Computed values

Crystal; Case; Theory; Remark; ¹⁷O quadrupolar coupling constant C_Q [MHz]
low-density a-InGaZnO₄ model with ρ = 5.53 g·cm⁻³; "O atom (bonded to 1 In, 1 Ga and 1 Zn; to 1 In, 1 Ga and 2 Zn without the defect; 2.24 Å from the defect) at interstitial H (charge +1; as a hydroxyl; nearest metals Zn at 2.4 Å, In at 2.6 Å, In at 2.7 Å, Ga at 2.9 Å and In at 3.4 Å)"; HSE06 on r²SCAN geometries; "such values missed their lab check; a learned potential made the glass; includes a lasting rearrangement of the glass"; -4.46